Calculated properties

monoclinic zirconium dioxide, defect pair of Ti replacing Zr and C replacing O, charge -1, spin 1/2, on the O site with 4 Zr at a mean 2.21 Å, about C1 symmetry, nucleus: Zr with 6 O at 2.04 to 2.32 Å and 1 C at 2.26 Å, 2.26 Å from the atom with the most spin | r2SCAN on HSE06 geometries (remark: not checked against measurements; this charge is never the stable one) | quadrupole coupling eQVzz/h of ⁹¹Zr -25.9 MHz
HZO (HfZrO4) (Pc), Cr replacing Hf, polar orthorhombic phase, Hf and Zr in alternate (001) planes, charge +1, spin 1/2, about C1 symmetry, nucleus: Zr with 7 O at 2.03 to 2.30 Å, 3.33 Å from the atom with the most spin | DD-PBE0 on HSE06 geometries (remark: not checked against measurements; may be spin-contaminated) | quadrupole coupling eQVzz/h of ⁹¹Zr -31.6 MHz